formula	case	method	remark	smallest-magnitude principal value of the ¹⁷O hyperfine tensor [MHz]	intermediate-magnitude principal value of the ¹⁷O hyperfine tensor [MHz]	largest-magnitude principal value of the ¹⁷O hyperfine tensor [MHz]	core contribution to the ¹⁷O Fermi contact term [MHz]
tetragonal GeO2	Os replacing Ge (OsGe), charge 0, spin 1, about D2h symmetry, nucleus: O with 2 Ge at 1.88 Å and 1 Os at 1.95 Å, 1.95 Å from the atom with the most spin, mean of 2 alike	HSE06 hybrid DFT	-	4.06	8.02	-8.63	4.40
alpha-Al2O3	Ca–Zr defect pair (CaAl–ZrAl), charge +2, spin 1, about C1 symmetry, nucleus: O with 4 Al at 1.87 to 2.19 Å and 1 O at 2.14 Å, with the most spin, mean of 2 alike	HSE06 hybrid DFT	-	11.7	11.8	-110	34.2
monoclinic HfO2	Ca–Ta defect pair (CaHf–TaHf), charge 0, spin 1/2, about C1 symmetry, nucleus: O with 1 O at 2.12 Å and 4 Hf at 2.21 to 2.36 Å, 2.12 Å from the atom with the most spin	HSE06 hybrid DFT	this charge is never the stable one	-10.7	-11.5	-191	51.3
rutile TiO2	Mo replacing Ti (MoTi), charge 0, spin 1, about C2h symmetry, nucleus: O with 2 Ti at 1.96 to 1.97 Å and 1 Mo at 1.99 Å, 1.99 Å from the atom with the most spin, mean of 2 alike	HSE06 hybrid DFT	-	-0.66	3.86	6.11	-0.04
monoclinic ZrO2	C–Nb defect pair (CO–NbZr), charge 0, spin 1/2, on the O site with 4 Zr at a mean 2.21 Å, about C1 symmetry, nucleus: O with 1 Nb at 2.03 Å and 2 Zr at 2.10 to 2.16 Å, 2.74 Å from the atom with the most spin	HSE06 hybrid DFT	this charge is never the stable one	-3.59	-4.23	-12.4	1.99
MgO	B–Ti defect pair (BMg–TiMg), charge +2, spin 1/2, about C1 symmetry, nucleus: O with 5 Mg at 2.09 to 2.14 Å and 1 Ti at 2.15 Å, 2.15 Å from the atom with the most spin	HSE06 hybrid DFT	-	3.41	3.74	-3.89	0.91
monoclinic Ga2O3	Fe–H defect pair (Fe_Ga–H_i), charge 0, spin 2, on the Ga site with 6 O at a mean 2.00 Å, about C1 symmetry, nucleus: O with 2 Ga at 1.80 to 1.89 Å and 1 Fe at 2.06 Å, 2.06 Å from the atom with the most spin	HSE06 hybrid DFT	-	-8.48	-10.6	-14.8	1.28